DFT results

When Sr3SiO in No. 74 is calculated with r²SCAN, the lowest optical-branch frequency at the BZ center (negative for an imaginary mode) is 11.42 cm⁻¹. When ordered Hf0.25Zr0.75VGe in No. 107 is calculated with GGA-PBEsol, the lowest optical-branch frequency at the BZ center (negative for an imaginary mode) is 107.0 cm⁻¹. When LuScTe2BrCl in No. 25 is calculated with rVV10, the lowest optical-branch frequency at the BZ center (negative for an imaginary mode) is 46.97 cm⁻¹. We ran PET-OMat-S+D3(BJ) (machine-learned potential) on ZrSn2S5Se in No. 156 and found that its lowest optical-branch frequency at the BZ center (negative for an imaginary mode) is 23.45 cm⁻¹.